Calculated properties

At the r2SCAN+D3(BJ) level, Ga2Se5 [#12] shows an average Se nearest-neighbor distance of 2.450 Å.
According to N12, the (001) Ca2Ir2Al3 surface [#12] (film thickness 12.8 Å) (remark: doubtful) has a density of states N(E) averaged over approximately EF ± 0.2 eV of 0.474 states/eV per atom.